Computed values

Q: What does MACE-MPA-0 (machine-learned potential) give for Cu8SbAs3 [Amm2]?
A: The volume is 15.0 Å³ per atom.

Task: estimate the PET-OMat-S (machine-learned potential) result for In2GaSb3 [I-4m2] ((001) biaxial strain, ε = +3%).
Answer: volume 35.2 Å³ per atom

Task: estimate the HSE06 result for a two-dimensional (2D) nanosheet of Bi2Te3 (dibismuth tritelluride).
Answer: electron affinity 4.42 eV

Q: What does PET-MAD-S 1.6 (machine-learned potential) give for ordered Ti0.5Hf0.5Si2 [F222]?
A: The lowest zone-centre optic mode frequency (negative when imaginary) is 153.7 cm⁻¹.

Q: What does PBEsol give for Mg6WSO12 [R-3]?
A: The ρ is 4.533 g cm⁻³, the mean nearest-neighbor separation is 1.861 Å, the unit-cell parameter a is 8.433 Å, the c-axis length is 9.881 Å and the average S-site bond length (6 nearest neighbors) is 1.698 Å.

Task: estimate the PBEsol result for NaGa4 [I4/mmm].
Answer: density of states within about 0.2 eV of the Fermi energy 0.213 states/eV per atom

Q: What does PET-MAD-S 1.6 (machine-learned potential) give for ZrVSi2 [R-3m] (remark: doubtful: it relaxed to a cell whose proportions differ from the given one's by over 8%; without LO-TO splitting)?
A: The highest optical phonon frequency at Γ is 415 cm⁻¹.

Task: estimate the PBE+D3(BJ) result for a two-dimensional (2D) nanosheet of ordered In0.5Ga0.5S0.5Se0.5 (biaxial strain ε_∥ = +3%) (remark: doubtful).
Answer: ionization energy 6.07 eV